Formula; System; Theory; Result
gaseous InMe2(NiPr2)⁻; doublet, anion of: (diisopropylamido)dimethylindium; ωB97X-D3(BJ); "Hirshfeld partial charge on indium 0.17 e; Hirshfeld charge q(CH3) of each methyl ligand -0.34 e; Hirshfeld charge on the diisopropylamido ligand -0.49 e; In Hirshfeld spin population 0.68; Hirshfeld spin population ρ_spin of each coordinated methyl group 0.1; Hirshfeld spin population on the diisopropylamido ligand 0.13"
gaseous InMe(NEt2)⁺; singlet, cation of: (diethylamido)(methyl)indium; ωB97X-D3(BJ); "Hirshfeld partial charge on indium 0.81 e; Hirshfeld charge of the methyl ligand 0.03 e; Hirshfeld charge on the NEt2 ligand 0.16 e"
gaseous In(iPr)3⁻; doublet, anion of: triisopropylindium; ωB97X-D3(BJ); "Hirshfeld partial charge on indium 0.16 e; Hirshfeld charge on each isopropyl ligand -0.38 e; In Hirshfeld spin population 0.69; Hirshfeld spin population on each isopropyl ligand 0.11"